Simulation summary

crystal, space group, method, remark, mixing energy relative to CoTa2Se6 and CoNb2Se6 in the C2/m structure [meV atom⁻¹]
CoTaNbSe6, No. 8, DFT (LDA), doubtful: it includes the strain energy of another functional's geometry, -0.117